According to HSE, Nb4AlC2P (P-6m2) (remark: doubtful: it includes the strain energy of another functional's geometry) has a formation energy of -0.81 eV per atom.